First-principles data

According to B3LYP-D4/C-PCM, the fourth first-order saddle point for rupture of the Si-N bond of the SiF₃-N(SiH₃)₂ cluster (a model of silicon nitride) by OH⁻ in aqueous solution (6 further explicit waters, etchant at 1 mol/L, associative path; at this point: Si-N breaks) has an interatomic distance r(Si-N) for the bond to the departing group of 2.508 angstrom and an imaginary frequency magnitude of 82 cm⁻¹.
At the LAK on r2SCAN geometries level, an O atom (bonded to 2 In and 1 Ga; to 3 In and 1 Ga without the defect; 2.62 Å from the defect) at two interstitial H from a split H2 (charge 0; as one H on metal and a hydroxyl; the metals nearest to either H are In at 1.8 Å, In at 2.6 Å, In at 2.6 Å, In at 2.6 Å and In at 2.7 Å) in amorphous 4:1:1 indium-gallium-zinc oxide (remark: such values missed their lab check; a learned potential made the glass) shows a ¹⁷O C_Q of 3.45 MHz.
According to GGA-PBEsol, the band of the C-C stretch of CH3 bonded to C (mixed with the rock of CH3 bonded to C; bend of CH bonded to two C and Ru; one mode per cell) at the reacting site after the step N-H* + Ru(EtCp)(dmpd) → N-Ru(EtCp)* + Hdmpd (dmpd = 2,4-dimethylpentadienyl) on β-Si₃N₄(0001) with surface densities of 6.0 nm⁻² for NH₂ and 6.0 nm⁻² for NH (1.5 nm² cell) (remark: not checked against measurements; the product may have lower forms; rough, from few k-points) has an in-plane IR intensity per cell (x + y) of 11 km/mol.
At the r2SCAN molecular dynamics level, one impact of a neutral 75 eV Ar atom on clean Si(100) (p(2×2), buckled dimers) (incident along the normal, on a line that passes 1.79 Å from Si at the top and 0.84 Å from Si 1.4 Å below the top, slab at 0 K, depths below the host's highest atom, negative above it) (remark: one trajectory, not a mean) shows a kinetic energy of the target slab 0.7 fs into the simulation of 0.00 eV, a kinetic energy of the target slab 4.1 fs into the simulation of 0.00 eV, a kinetic energy of the target slab 7.5 fs into the simulation of 0.00 eV, a kinetic energy of the target slab 11 fs into the simulation of 0.03 eV, a kinetic energy of the target slab 14.4 fs into the simulation of 0.19 eV and a kinetic energy of the target slab 18 fs into the simulation of 0.86 eV.